First-principles data

1. NiRe2O8 (P-3m1): r2SCAN+rVV10 formation energy -1.66 eV/atom